A surface O atom (bonded to H and Al, and to Zr of the adsorbate; 0.5 Å below the adsorbate-free surface's top heavy atom) beside reacted ZrCp(NMe2)3 (turned into C11H24N3Zr (with H from the slab, on O)) on amorphous Al₂O₃ surface at a coverage of 7.2 OH per nm² (surface concentration Γ = 0.45 nm⁻²) was studied in r²SCAN+rVV10 (remark: one small patch, and a learned potential made the glass; the surface is metastable, as it has a lower form; other products may be lower), where its oxygen–hydrogen bond length equals 0.96 Å, its oxygen–aluminum bond length equals 1.91 Å and its surface–adsorbate O–Zr bond length equals 2.19 Å.

Within DFT-HSE06, O on N's site next to S on N's site in wurtzite AlN (space group P63mc) (charge +1, spin 1/2, about C1 symmetry, nucleus: Al with 3 N at 1.88 to 1.91 Å and 1 O at 2.04 Å, 2.69 Å from the atom with the most spin) (remark: this charge is never the stable one) is found to have an e²qQ/h of ²⁷Al of 12.0 MHz, an EFG asymmetry (Vxx − Vyy)/Vzz of 0.15, a Voronoi atomic spin population ρ of 0.171 electrons, a s contribution to the site's PAW-sphere spin magnetisation of 0.013 electrons, a p contribution to the site's PAW-sphere spin magnetisation of 0.034 electrons and a d-orbital spin population in the atom's PAW sphere of 0.016 electrons.

An O atom (neighbours Zn at 1.96 Å (which has 4 O), Zn at 2.01 Å (4 O), Zn at 2.04 Å (4 O), In at 2.17 Å (3 O); 2.91 Å from the defect) at an O vacancy (charge 0; the missing O was bonded to 2 In and 2 Zn; nearest metals In at 1.7 Å, Zn at 1.9 Å, Zn at 2.1 Å, In at 2.9 Å and Zn at 3.2 Å) in In-Zn-O in the amorphous phase (In:Zn at. ratio 1:5) was studied in r²SCAN with half a core hole (remark: such values missed their lab check; a learned potential made the glass; it may ionize in a larger cell), where its shift in the O K-edge absorption threshold with respect to the same atom without the defect equals -0.43 eV and its O K-edge XANES centroid shift (same atom, with defect minus without) equals 0.03 eV.

Within r²SCAN ΔSCF on r²SCAN+rVV10 geometries, a C atom (bonded to H, N and C, and to Zr of the surface) of intact adsorbed pyrrole on hydroxylated (1̄11) surface of monoclinic ZrO₂ with 4.5 bridging OH groups per nm² (surface concentration Γ = 0.75 nm⁻²) (remark: its lab check passed, but had no case like this) is found to have a C 1s binding energy (referenced to the vacuum level of the adsorbate-free surface, calibrated to one measured line) of 289.76 eV.

Within HSE06 on r²SCAN geometries, a Zn atom (bonded to 3 O; to 4 O without the defect; 2.27 Å from the defect) at an O vacancy (charge 0; the missing O was bonded to 2 In, 1 Ga and 1 Zn; nearest metals Ga at 1.6 Å, In at 1.9 Å, Zn at 2.3 Å, In at 2.7 Å and Ga at 3.0 Å) in amorphous multicomponent oxide with In, Ga and Zn cations in a mole ratio of 1:1:2 (remark: such values missed their lab check; a learned potential made the glass; includes a lasting rearrangement of the glass) is found to have a ⁶⁷Zn quadrupole coupling constant (C_Q) of 39.4 MHz.

a V_N–2F complex near the interface of Si₃N₄ on the polar GaN faces (Si₃N₄/GaN interface #2 (N-polar, (0001̄)), 1.4 Å on the amorphous Si₃N₄ side) was studied in DFT-HSE06 (remark: one site in one model; the glass itself may hold the carrier; this method missed its lab check), where its (+2/+1) charge transition level above the VBM of GaN equals 0.59 eV.

m-phase Hf₀.₅Zr₀.₅O₂ (P21/c) with a tin content of 6.25% of all cations (polar-phase (001) in-plane lattice, ε∥ = -2%, this phase in its lowest-energy epitaxial orientation, single quasirandom Hf₁₅Zr₁₅Sn₂O₆₄ supercell) was studied in DFT-PBEsol (remark: not checked against measurements), where its energy above the polar Pca2_1 film equals -43.1 meV per formula unit.

a single Co adatom on Ir(1 ML, pseudomorphic)/Rh(111) was studied in DFT-PBEsol (remark: the added element's arrangement is assumed), where its nearest-neighbor Ir distance at the saddle point of the minimum-barrier hop equals 2.29 Å, its adatom z coordinate at the saddle point of the easiest hop, with the clean surface's topmost atom at z = 0 equals 1.81 Å, its q_Bader at the saddle point of the easiest hop equals 0.39 e and its abs(μ_spin) on the adatom (Hirshfeld, easiest-hop saddle) equals 1.93 μ_B.

The 16 O atoms (those within 4 Å of the defect) at an O vacancy with one H 2.6 Å away (charge -1; as H on metal; the missing O was bonded to 3 In; the metals nearest to the vacant site are In at 1.5 Å, In at 2.0 Å, In at 2.3 Å, Ga at 3.1 Å and Zn at 3.2 Å) in amorphous In-Ga-Zn oxide (In:Ga:Zn = 2:3:1) was studied in DFT-r2SCAN (remark: not checked against measurements; a learned potential made the glass; metals trap two of the electrons, and in HSE06 such forms are almost never as stable as charge +1; without the cell's charged background, about 0.2 eV higher per unit of positive charge), where its mean O 1s ΔBE (initial state, same atoms, defective minus defect-free) equals -0.09 eV.

Within r²SCAN+rVV10, wurtzite ZnO doped with Y (4.17% of cation sites), charge-compensated by cation vacancies (2.08% of cation sites) (unstressed, disorder represented by a single Zn₄₅Y₂O₄₈ quasirandom cell) is found to have a mean net Bader charge of Zn of 1.29 e, a mean net Bader charge of Y of 2.19 e and a mean net Bader charge of O of -1.30 e.

The ligand transfer Cl* + Hhfac → hfac* + HCl, which hands hfac to a top Cu atom (originally bonded to 3 Cl) on (110) surface of CuCl (lateral cell area of 1.60 nm²) was studied in r²SCAN+rVV10 (remark: the whole slab distorted, so it may not be the real surface), where its zero-point energy correction to the pre-reaction adsorption energy equals 0 eV.

Within RPBE//r²SCAN+rVV10, the etch step (*N)2Si(OH)2 + H3PO4(g) → (*N)Si(OH)2(OPO(OH)2)···*NH (H3PO4 adding across the Si-N back bond; once the site has reacted with 1 H2O; the site also has a dative bond to *NH2) on β-Si3N4(0001) with 6.0 NH2 and 6.0 NH per nm² (1.50 nm² cell) (remark: not checked against measurements; a proton is already shared or passed in the adsorbed state) is found to have an energy of adsorption before the reaction step (negative if bound) of -0.63 eV.

Within transition-state theory with Eckart tunneling on r²SCAN-D4//ωB97X-D3(BJ), the gas-phase ligand exchange Ir(acac)(cod) + SiH(CH3)3 → IrH(cod) + Si(CH3)3(OC(CH3)(CHC(CH3)(O))) (acac: acetylacetonate, cod: 1,5-cyclooctadiene) (remark: not checked against measurements; one step's saddle wasn't found in DFT) is found to have a log10 of the high-pressure-limit rate constant (cm³ molecule⁻¹ s⁻¹) at 100 °C of -30.2, a log10 of the high-pressure-limit rate constant (cm³ molecule⁻¹ s⁻¹) at 200 °C of -27.2, a log10 of the high-pressure-limit rate constant (cm³ molecule⁻¹ s⁻¹) at 300 °C of -25.3 and a log10 of the high-pressure-limit rate constant (cm³ molecule⁻¹ s⁻¹) at 400 °C of -23.8.

La on Hf's site next to W on Hf's site in HfZrO4 (space group Pc) (polar orthorhombic phase, Hf and Zr in alternate (001) planes, charge -1, spin 1, about C1 symmetry, nucleus: O with 1 W at 2.07 Å, 1 Hf at 2.14 Å and 1 Zr at 2.15 Å, 2.07 Å from the atom with the most spin) was studied in r²SCAN on HSE06 geometries, where its Voronoi atomic spin population ρ equals 0.066 electrons.

Within DFT-r2SCAN, an O atom (neighbours Ga at 1.84 Å (which has 4 O), Zn at 1.97 Å (4 O), In at 2.08 Å (3 O); 2.93 Å from the defect) at an O vacancy with one H 3.5 Å away (charge -1; as H on metal; the missing O was bonded to 1 In and 3 Zn; the metals nearest to the vacant site are In at 1.6 Å, In at 1.8 Å, Zn at 2.0 Å, Zn at 3.6 Å and In at 3.9 Å) in a-InGaZnO₄ model prepared by cooling at 270 K/ps (remark: not checked against measurements; a learned potential made the glass; metals trap two of the electrons, and in HSE06 such forms are almost never as stable as charge +1; includes a lasting rearrangement of the glass; without the cell's charged background, about 0.2 eV higher per unit of positive charge; with the core hole its sign may differ) is found to have an initial-state contribution to the O 1s binding energy shift from the average over O atoms in the defect-free film of 0.56 eV and a defect-induced initial-state shift in the O 1s binding energy of the same atom of 0.84 eV.

Zinc atoms randomly occupying ruthenium lattice sites in Ru (space group P6₃/mmc, No. 194) (concentration of 6.2 per 100 host sites, no thermal vibrations, isotropic average) was studied in PBEsol + Kubo-Greenwood, where its ρ_res equals 36.9 μΩ cm and its ρ_res/c (c = defect concentration) equals 5.9 μΩ cm per % of sites.

Within DFT-r2SCAN, a complex of Zn at the Ga position and N at the O position in β-Ga₂O₃ (space group C2/m, No. 12) (charge +3, at a 4-fold site of Ga and a 3-fold site of O, C1 but nearly Cs symmetry, local vibrational mode: the 2nd highest of 2, an asymmetric O-N-O stretch) (remark: may lie within the host's longitudinal optical band) is found to have a mode kinetic energy fraction on the defect N of 0.47, a mode kinetic energy fraction on O at 1.38 Å from the defect N atom (higher value of 2 such neighbors) of 0.16, a fraction of the mode's kinetic energy on an O atom 1.38 Å from the defect's N (smaller fraction of 2 such atoms) of 0.15 and a mode KE fraction on one nearby O of 0.07.

Within rev-vdW-DF2, a 1T-HfS₂-monolayer-supported Mn5 cluster (lowest total energy among the structures sampled, no cluster-surface reaction) (remark: the same calculation in r2SCAN+rVV10 missed its lab check; a cluster changed between flat and heaped in this method; the flat form isn't level) is found to have an energy gain per atom on clustering of isolated adatoms (positive if clustering is favourable) of -0.23 eV, an energy required to detach a single atom from the cluster onto the bare surface as an isolated adatom of 0.30 eV, an Eb/n relative to isolated gas-phase atoms (positive = bound) of 2.44 eV and a dissociation energy into adsorbed 3-atom and 2-atom clusters of 0.13 eV.

Within r²SCAN ΔSCF on r²SCAN+rVV10 geometries, a surface Ge atom (bonded to 3 Ge, and to Zr of the adsorbate; 0.3 Å below the adsorbate-free surface's top heavy atom) beside the adsorbed product of the step Zr(NMe2)4 → Zr(NMe2)3* + NMe2* on bare Ge(100), with buckled dimers (p(2×2)) (coverage 0.78 per nm²) (remark: its lab check passed, but had no case like this; a 3p hole stands in for the 3d one; the product may have lower forms) is found to have a Ge 3d5/2 binding energy (referenced to the vacuum level of the adsorbate-free surface, calibrated to one measured line) of 33.51 eV, a Ge 3d5/2 binding energy shift relative to the substrate peak of -0.29 eV, an initial-state Ge 3d5/2 chemical shift referenced to the substrate signal of -0.32 eV and a screening component of the substrate-referenced germanium 3d5/2 binding-energy shift of 0.03 eV.

SiF₃(SiH(SiH₃)₂) + H₂O → SiF₃(OH) + SiH₂(SiH₃)₂ (in water) (undissociated solutes at 1 mol L⁻¹ in pure water, no explicit solvent molecules) was studied in DLPNO-CCSD(T)/CBS//B3LYP-D4 plus ωB97M-V/SMD solvation (remark: checked against only a few measurements), where its Gibbs free energy change for the reaction at 25 °C equals -112.3 kJ/mol.

An O atom (bonded to 3 Ga; to 1 In and 2 Ga without the defect; 3.00 Å from the defect) at an O vacancy (charge 0; the missing O was bonded to 3 Ga; nearest metals Ga at 1.5 Å, Ga at 1.5 Å, Ga at 2.4 Å, Ga at 3.0 Å and Ga at 3.0 Å) in amorphous In-Ga oxide (In:Ga = 1:2) was studied in LAK on r²SCAN geometries (remark: such values missed their lab check; a learned potential made the glass), where its NQCC C_Q for ¹⁷O equals -5.14 MHz.

Within LC-ωPBE-D3(BJ)/SMD//B3LYP-D4, Si–N bond scission in aqueous Si(CH₃)₃-NHSiH₃, a molecular model of SiCN, by H2O with the aid of NH₃ (3 additional explicit water molecules, 1 M etchant, associative mechanism) (remark: this method missed its lab check; the change with temperature is unreliable; ωB97M-V's Si-N barriers are far below those from measured etch rates) is found to have a log10(k_Eyring/s⁻¹) per bond at 80 °C with 1 mol/L etchant of -5.9.

Within r²SCAN on HSE06 geometries, a complex of a H interstitial defect and Ti at the Hf position in o-HfO₂ (space group Pca2₁, No. 29) (charge +2, spin 1/2, about C1 symmetry, nucleus: Hf with 7 O at 2.11 to 2.22 Å, 2.16 Å from the atom with the most spin) (remark: the electron may be partly the host's own) is found to have a Voronoi atomic spin population ρ of -0.007 electrons.

Within LAK on r²SCAN geometries, an O atom (bonded to 2 In and 2 Zn; 3.87 Å from the defect) at interstitial H (charge +1; as a hydroxyl; nearest metals Zn at 2.3 Å, In at 2.6 Å, In at 2.7 Å, In at 2.8 Å and In at 3.0 Å) in In-Zn-O in the amorphous phase (In:Zn at. ratio 2:1) (remark: such values missed their lab check; a learned potential made the glass) is found to have a NQCC C_Q for ¹⁷O of 1.44 MHz.